{"compound": "freestanding ZrO2 membrane with (010) faces and 6 cation layers, derived from the monoclinic P21/c polymorph", "system": "with 2 H2O taken up on each face per 27 Å² cell", "method": "r2SCAN+rVV10", "remark": "not checked against measurements; sensitive to the arrangement of H", "effective coordination number in cation layer 1 (counted from the face with the higher vacuum level)": 6.9, "effective coordination number in cation layer 2 (counted from the face with the higher vacuum level)": 6.7, "effective coordination number in cation layer 3 (counted from the face with the higher vacuum level)": 6.7, "effective coordination number in cation layer 4 (counted from the face with the higher vacuum level)": 6.7, "effective coordination number in cation layer 5 (counted from the face with the higher vacuum level)": 6.7, "effective coordination number in cation layer 6 (counted from the face with the higher vacuum level)": 6.8}
{"compound": "freestanding Hf0.5Zr0.5O2 membrane with (111) faces and 5 cation layers, derived from the monoclinic P21/c polymorph", "system": "Hf and Zr in alternate planes, with 2 × (O replaced by 2 F) on each face per 49 Å² cell", "method": "r2SCAN+rVV10", "remark": "not checked against measurements", "effective coordination number in cation layer 1 (counted from the face with the higher vacuum level)": 6.1, "effective coordination number in cation layer 2 (counted from the face with the higher vacuum level)": 6.6, "effective coordination number in cation layer 3 (counted from the face with the higher vacuum level)": 6.8, "effective coordination number in cation layer 4 (counted from the face with the higher vacuum level)": 6.6, "effective coordination number in cation layer 5 (counted from the face with the higher vacuum level)": 6.0}